Task: estimate the PET-MAD-S 1.6 (machine-learned potential) result for MgCuNCl (No. 119).
Answer: lowest optical phonon at the zone centre (negative if imaginary) -163.7 cm⁻¹

Task: estimate the SevenNet-l3i5 (machine-learned potential) result for Ga3PBi2 (No. 44).
Answer: lowest optical phonon at the zone centre (negative if imaginary) 41.52 cm⁻¹